DFT results

InGaZnO₄ in a low-density amorphous state at 5.24 g/cm³, O atom (bonded to 1 In, 1 Ga and 1 Zn at 1.84 to 2.09 Å), defect-free, melt-quenched sample 7 by r2SCAN with semicore states (remark: such values missed their lab check; a learned potential made the glass) → ¹⁷O C_Q 5.72 MHz